PET-MAD-S 1.6 (machine-learned potential) predicts that Hf5Zn2Al (I4/mmm) has a mean atomic volume of 18.9 Å³ per atom.
PBEsol predicts that WNi5Al4 (P4/mmm) has a density of states N(E) averaged over approximately EF ± 0.2 eV of 0.592 states/eV per atom.
r2SCAN-L gives LuGa2Al2 (I4/mmm) a computed electronic band gap of 0.00 eV.
ADP (force field) gives hcp Cu (+3% biaxial strain in the (0001) plane) (remark: without LO-TO splitting) a highest-frequency Γ mode without LO–TO splitting of 266 cm-1.
HSE06 gives In3GaTeS3 (Pm) (+0.5% biaxial strain in the (001) plane) a computed electronic band gap of 1.84 eV.
RPA@r2SCAN predicts that NbIrSi (F-43m) has a ΔHf of -0.70 eV/atom.
MACE-MPA-0 (machine-learned potential) predicts that Pd3PtCu4 (P4/mmm) (P4/mmm order with 50% unlike pairs) has a mean atomic volume of 13.8 Å³ per atom.
PBEsol+DMFT predicts that Pd3Ge (I4/mcm) (at 9 GPa) has a long-time d-shell moment in the paramagnet (maximum over sites) of 0.000 μB, a maximum short-time (τ = 0) d-shell moment of 0.720 μB and a m*/m_band of 1.034.